Simulation summary

α-cristobalite SiO$_2$(101) surface with 4.9 single silanol groups per nm², band of the Si-O stretch of OH bonded to Si (mixed with the bend of OH bonded to Si; motion of the slab's own bonds; the lower in wavenumber of 2 such; one mode per cell) at the reacting site after the step O-MoCl4* + N2H4 → O-MoCl3(NHNH2)* + HCl (earlier: MoCl5 binds at O-H and loses Cl as HCl), 1.6 nm² supercell by DFT (PBEsol) (remark: the product may have lower forms) => ⟨d⟩ of the stretching bonds 1.627 Å